According to HSE06 on r2SCAN geometries, the O atom (of those within 4 Å) whose 1s level changes most at an O vacancy holding one H (charge +1) in amorphous In-Ga-Zn oxide (In:Ga:Zn = 2:1:1) (remark: such values missed their lab check; a learned potential made the glass; some sites include a lasting rearrangement of the glass) has a mean absolute ¹⁷O NQCC (C_Q) of 20 oxygen sites of 3.18 MHz, a ¹⁷O NMR quadrupolar coupling magnitude abs(C_Q), lowest of 20 sites of 0.62 MHz, a maximum magnitude of the ¹⁷O quadrupolar coupling constant C_Q over 20 sites of 6.37 MHz, a ¹⁷O NQCC (C_Q) magnitude scatter (1σ, N = 20 sites) of 1.49 MHz, a size of the quadrupole coupling C_Q of ¹⁷O (mean over the 4 sites where it's bonded to 2 In, 1 Ga and 1 Zn) of 2.80 MHz and an average absolute ¹⁷O quadrupole coupling constant C_Q for the 3 sites where O is bonded to 2 In and 2 Zn of 1.52 MHz.

According to r2SCAN+rVV10, the etch step (*O)2Si(OH)2 + H2O(g) + NH3(g) → (*O)Si(OH)3 + *OH + NH3(g) (H2O breaking the Si-O back bond, with NH3 as the proton's relay; once the site has reacted with 1 H2O) on (101)-oriented α-cristobalite SiO2 with 4.9 single surface silanol groups per square nanometer (1.63 nm² slab model) (remark: the saddle covers only a later part of the step) has a ZPE correction to the activation energy from the adsorbed state of 0.00 eV and a ZPE correction to the transition-state energy relative to the separated reactants of 0.21 eV.